DFT results

compound & space group & system & method & remark & result \\
\hline
Mo/o-HfO2/Mo stack in short circuit ((001)-oriented Pca2_1 film, (110)-oriented metal) & - & 8 cation planes thick, bcc Mo strained to fit the film, abrupt single-domain model, polarization counted from cubic fluorite, with 1/2 O added for each outermost cation at its top interface, polarized away from the top interface & r2SCAN+rVV10 & not checked against measurements & zero-field Pz of the mid-film structure (cubic fluorite reference) 59.5 μC/cm2; mid-film electric displacement 61.1 μC/cm2; mid-film ε⊥ (vs. bulk clamped to the film's in-plane lattice) -0.3 %; mean out-of-plane polar cation–anion displacement δz in the bulk crystal 0.29 angstrom \\
adsorbed CH2CH2OH on Ru(0001) bearing 1.3 preadsorbed 1,5-cyclooctadiene (cod) molecules per nm² & - & 1.59 nm² cell, cod: 1,5-cyclooctadiene & rev-vdW-DF2 & - & minimum bond length from adsorbed-species carbon to surface ruthenium 2.18 angstrom; minimum bond length from adsorbed-species hydrogen to surface ruthenium 1.97 angstrom; minimum bond length from adsorbed-species oxygen to surface ruthenium 2.26 angstrom; longest carbon-hydrogen bond length in the adsorbate 1.16 angstrom; C-C bond length of the adsorbed species 1.52 angstrom; d(C–O) in the adsorbate 1.45 angstrom \\
alpha-alumina & R-3c & (Zn_Al–H_i) defect complex, charge +1, spin 1/2, about C1 symmetry, nucleus: O with 3 Al at 1.89 to 1.98 Å, with the most spin & hybrid DFT (HSE06) & - & ¹⁷O Fermi contact term -50.6 MHz; anisotropic ¹⁷O hyperfine coupling constant b (A∥ = a + 2b) -113 MHz; ¹⁷O quadrupolar coupling constant CQ -11.9 MHz; EFG asymmetry parameter η 0.20; ∫(ρ↑ − ρ↓) dV over the atom's Voronoi cell 0.719 electrons; s-orbital spin population in the atom's PAW sphere 0.011 electrons \\
bilayer of HfSSe (S-Hf-Se from the bottom) on HfSSe (Se-Hf-S from the bottom) sliding from AcB CaB to AcB AbC stacking & - & stacking notation starts at the bottom, capitals mark anions & optB86b-vdW & not checked against measurements & cell parameter a (kept at the isolated-layer value) 3.669 angstrom; shift in the vacuum electrostatic potential step, Δ(V_above − V_below) 48.7 mV; reversible 2D polarisation P⊥ (half the absolute change in perpendicular dipole moment per unit area) 0.215 pC/m; 2D elastic stiffness constant C11 of the monolayer 78.3 N/m; 2D elastic stiffness constant C12 of the monolayer 15.2 N/m \\
amorphous Ga2O3 & - & Ga atom (neighbours O at 1.80, 1.85, 1.88 and 1.93 Å; nearest metal Ga at 2.98 Å; 7.28 Å from the defect) at an O vacancy (charge +1; the missing O was bonded to 3 Ga; nearest metals Ga at 1.9 Å, Ga at 2.2 Å, Ga at 3.1 Å, Ga at 3.1 Å and Ga at 3.2 Å) & DFT (r2SCAN) & a learned potential made the glass; this form is never the stable one in HSE06 & s-orbital spin population in the atom's PAW sphere 0.013 electrons; p-electron spin moment of the atom within its PAW sphere 0.013 electrons; on-site d spin population (PAW sphere) 0.003 electrons \\
elementary step Zr(CH3)* → Zr(CH2)* + H* on D0₂₃-type ZrAl3(110) with Al termination & - & - & rev-vdW-DF2 & the barrier may be too low, as DFT didn't follow the whole path & C–H distance in the transition state, breaking bond 1.64 angstrom; imaginary frequency of the transition state (magnitude, rigid slab) 988 cm^-1; transition-state net Bader charge of the adsorbate -0.29 e; ΔZPE‡ (forward) -0.11 eV \\
adsorbate-free zinc-blende ZnS(110) surface & - & etch step SOCl2(g) → Cl (on 1 Zn) + SOCl (on 1 S) (SOCl2 breaking its S-Cl bond), 1.22 nm² slab cell & r2SCAN+rVV10 & the saddle may be that of another motion & r(Cl-S) at the TS, bond broken 2.93 angstrom; lower bound for the TS imaginary mode (magnitude) 53 cm^-1 \\
first transition state in the aqueous cleavage of the Si-C bond of Si(OH)3-C2H5 (a cluster model of a low-k film, as made or after a plasma) by acid hydrolysis with H3O⁺ & - & 3 further explicit waters, etchant at 1 mol/L, dissociative path; at this point: Si-C breaks and H transfer & ωB97M-V/SMD//B3LYP-D4 & - & Si(central)–C(leaving) Wiberg index 0.43; IAO-derived charge of the silicon center 1.92 e; q_IAO(leaving C) -0.73 e \\
zinc-blende gallium phosphide & F-43m & S_P, charge +1, atom: P with 4 Ga at 2.34 to 2.38 Å, 3.9 Å from the defect & PBEsol ΔSCF on r2SCAN geometries & such values missed their lab check, which had only other elements; one k-point can split like atoms by about 0.3 eV & P 2p BE shift vs. pristine crystal 0.32 eV \\
wurtzite aluminum nitride & P63mc & (Ga_Al–V_Al) defect complex, charge 0, spin 3/2, about Cs symmetry, nucleus: Ga with 4 N at 1.92 to 1.95 Å, part of the defect, 3.75 Å from the atom with the most spin & DD-PBE0 on HSE06 geometries & - & CQ(⁶⁹Ga) -7.87 MHz; ∫(ρ↑ − ρ↓) dV over the atom's Voronoi cell -0.002 electrons \\
fluorinated w-ZnO(10-10), 11.9 F nm⁻² & - & C atom (bonded to O and 2 C; one of 2 alike) of intact adsorbed acetylacetone (enol), surface coverage 0.75 nm⁻² & r2SCAN ΔSCF on r2SCAN+rVV10 geometries & not checked against measurements; the surface is metastable, as it has a lower form; at best metastable, as a reacted form is lower; a bond of the surface opens; less sure, as electrons probably drifted into a level that the hole pulls down & core-level C 1s binding-energy shift relative to C bonded to O and 2 C in gaseous Hacac, C-O 1.25 Å, C-C 1.43 to 1.50 Å 0.99 eV; final-state (screening) part of the C 1s shift (relative to C bonded to O and 2 C in gaseous Hacac, C-O 1.25 Å, C-C 1.43 to 1.50 Å) -1.29 eV \\
tetragonal ZrSiO4 (zirconium silicate) & I41/amd & (Y_Zr–Y_Zr) defect complex, charge -1, spin 1/2, about Cs symmetry, nucleus: O with 1 Si at 1.60 Å and 2 Zr at 2.15 to 2.30 Å, 2.65 Å from the atom with the most spin, mean of 2 alike & hybrid DFT (HSE06) & - & ¹⁷O principal hyperfine coupling constant (smallest in magnitude) 5.79 MHz; principal component of A(¹⁷O) with the second-largest magnitude 6.01 MHz; principal component of A(¹⁷O) with the largest absolute value -20.2 MHz; core contribution to the ¹⁷O Fermi contact term 7.11 MHz \\
sulfur substituting for silicon with added hydrogen close to the interface between Si4O5N2 and Si(001) & - & 2.9 angstroms inside the silicon from interface 1 & DFT (r2SCAN) & one site in one model; not checked against measurements & E(products) − E(reactants) for passivation by atom exchange with molecular H2, with εF at silicon midgap -0.60 eV \\
bare NiSi (010) substrate (Pnma axes, b < a, c) & - & Cl atom (bonded to Ge, and to Ni of the surface; one of 2 alike) of intact adsorbed GeCl4, surface coverage 0.89 nm⁻² & r2SCAN on r2SCAN+rVV10 geometries & the thin slab distorts; the surface is metastable, as it has a lower form; partly dissociated, with a bond stretched by over 18%; at best metastable, as a reacted form is lower & ground-state Bader charge of Cl -0.57 e; q_Bader(Cl) with the core hole (hole charge included) -0.02 e; Bader electrons gained by the adsorbate upon core-hole creation (overestimates the charge transfer) 0.56; initial-state Cl 2p3/2 CLS range over like atoms (max − min) 0.09 eV \\
a single Mo adatom on bare β-Si3N4(0001) & - & - & transition-state theory on HSE06//r2SCAN+rVV10 with r2SCAN+rVV10's prefactor & the same calculation in r2SCAN+rVV10 missed its lab check on barriers; the surface is metastable, as it has a lower form & k_hop per path along the easiest direction (T = 25 °C) 1.2e-32 s⁻¹; k_hop per path along the easiest direction (T = 100 °C) 1.1e-23 s⁻¹; k_hop per path along the easiest direction (T = 250 °C) 1.7e-13 s⁻¹; k_hop per path along the easiest direction (T = 400 °C) 7.9e-08 s⁻¹ \\
amorphous InGaZnO4 generated with a cooling rate of 3 K/ps & - & Ga atom (bonded to 4 O at 1.82 to 1.86 Å) (the 2nd highest in coupling of 3 such), pristine, quenched model 6 & r2SCAN with semicore states & such values missed their lab check; a learned potential made the glass; the sign means little, as η is near 1 & ⁷¹Ga QCC (C_Q) 9.3 MHz \\
amorphous Ta2O5 with 4.7 OH per nm² & - & N atom (in C4H12N2Ti; bonded to 2 C and Ti; one of 2 alike) of the adsorbed product of the step O-H* + O-Ti(NMe2)3* → (O)2Ti(NMe2)2* + HNMe2 (earlier: Ti(NMe2)4 binds at O-H and loses NMe2 as HNMe2), coverage 0.79 per nm² & HSE06 ΔSCF on r2SCAN+rVV10 geometries & not checked against measurements; one small patch, and a learned potential made the glass; the surface is metastable, as it has a lower form; the product may have lower forms & N 1s CLS vs. N bonded to 2 C and Ti in gaseous tetrakis(dimethylamido)titanium(IV) -0.52 eV \\
wurtzite gallium nitride & P63mc & La_Ga, defect charge +1, spin moment 1 μB, n_def = 1×10²⁰ cm⁻³, scattering by free carriers excluded, direction-averaged & r2SCAN + T-matrix and Boltzmann transport & this method missed its lab check on dopants that give free carriers; leaves out scattering by the defect's spin or reorientation; rough, as its electronic state depends on the k-points; sensitive to a small gap between the defect's levels & κL (300 K, defect mass perturbation only) 144 W/m-K \\
amorphous In-Ga oxide (In:Ga = 1:1) & - & In atom (bonded to 5 O at 2.05 to 2.48 Å), defect-free, quenched sample 7 & LAK on r2SCAN geometries & such values missed their lab check, which had only other elements; a learned potential made the glass & ¹¹⁵In quadrupolar coupling constant C_Q 215 MHz \\
loss of one Cl atom from adsorbed MoOCl4 to the Mo(321) surface, leaving MoOCl3* and Cl*, at an aluminum precoverage of 5.4 atoms per nm² & - & slab cell with a surface area of 1.11 nm² & harmonic transition-state theory on RPBE//rev-vdW-DF2 & an adsorbed state may be short-lived; it may split as it lands; may be too fast, as any rise to the separated fragments isn't counted & log10(k1/s⁻¹), forward step, T = 200 °C 12.9; log10(k1/s⁻¹), forward step, T = 300 °C 12.9; log10(k1/s⁻¹), forward step, T = 400 °C 12.8 \\
hydroxylated α-cristobalite SiO2(101) with 4.9 single silanols per nm² & - & reaction O-VO(OiPr)2* + H2O + H2O → O-VO(OH)(OiPr)* + iPrOH + H2O (co-reactant's ligand exchange; following O-H* + VO(OiPr)3 → O-VO(OiPr)2* + iPrOH; the grafted V is bonded to one O of the surface), in-plane supercell area 1.63 nm² & ωB97M-V//r2SCAN+rVV10 & r2SCAN+rVV10 missed its lab check on barriers; a higher saddle may lie on the way & activation energy with respect to the adsorbed reactant 0.95 eV; ETS − E(separated reactants) -0.31 eV; ΔE‡_rev (adsorbed products) 0.47 eV; overall activation energy, largest rise from any state to a later one, with desorption included 1.67 eV \\
bixbyite (Ia-3) In2O3 with a hydroxylated (111) face carrying bridging OH at an areal density of 3.4 nm⁻² & - & N atom (in C9H17N2Zr; bonded to 2 C and Zr) of the adsorbed product of the step O-H* + ZrCp(NMe2)3 → O-Zr(C5H5)(NMe2)2* + HNMe2, surface coverage 0.56 nm⁻² & PBEsol ΔSCF on r2SCAN+rVV10 geometries & its lab check passed, but had no case like this; the product may have lower forms & binding energy Eb of the nitrogen 1s level with respect to the vacuum level of the surface without adsorbates (calibrated to one measured line) 402.71 eV \\
freestanding (001)-oriented Hf0.5Zr0.5O2 thin film 6 cation layers thick, cut from the ferroelectric orthorhombic Pca2_1 phase & - & polarization along c, alternating Hf and Zr planes, 1×2 surface cell, 2 × (OH⁻ on +P, H⁺ on −P), 2 Ga on Hf sites and 1 O vacancy per 53 Å² cell, dopants mid-film & r2SCAN on r2SCAN+rVV10 geometries & not checked against measurements; the doped film is only metastable; includes a lasting rearrangement of the host; includes a rearrangement of a face; sensitive to the arrangement of H; its sign can depend on which middle layer the dopants took & E_vac offset change vs. undoped film (P+ face minus P− face) -1.11 eV \\
SiN:H (Si-rich, amorphous, H content 13 at.%, model Si52N56H16) & - & reaction Si-H + HBr → Si-Br + H2 of one molecule with one Si-H bond, one representative 1.49 Å bond, attacked Si coordinated by 2 H and 2 N, leaving H by 1 Si & r2SCAN+rVV10 & not checked against measurements; the glass is a bond-switching model & ΔE(free molecule + empty glass → pre-reaction complex) 1.05 eV \\